First-principles data

Crystal, System, Method, Result
an isolated pair of neutral Re and Os atoms, "lowest electronic state found, spin-unrestricted", scalar-relativistic r2SCAN, ⟨S²⟩ at 1.6 Å 3.77; ⟨S²⟩ at 1.8 Å 3.78; ⟨S²⟩ at 2 Å 3.79
pair of neutral Hf and Tl atoms in vacuum, "lowest-lying state found, unrestricted orbitals", scalar-relativistic r2SCAN, ⟨S²⟩ at 1.6 Å 3.77; ⟨S²⟩ at 1.8 Å 1.39; ⟨S²⟩ at 2 Å 1.24; ⟨S²⟩ at 2.2 Å 1.14; ⟨S²⟩ at 2.4 Å 3.99; ⟨S²⟩ at 2.6 Å 3.94